Calculations on the reaction Ru(EtCp)(dmpd)* → Ru(CH3C(CH)CHC(CH2)CH3)(EtCp)* + H* on Ru(0001) precovered with 5.0 H per nm² (1.59 nm² cell, dmpd: 2,4-dimethylpentadienyl) with harmonic transition-state theory on rev-vdW-DF2 (remark: this method missed its lab check on clean surfaces' barriers; the search may have missed a lower arrangement of the layer; may be too fast, as any rise to the separated fragments isn't counted) yield a log10 of the forward rate constant in s⁻¹ (200 °C) of 10.4, a log10 of the forward rate constant in s⁻¹ (300 °C) of 10.9 and a log10 of the forward rate constant in s⁻¹ (400 °C) of 11.2.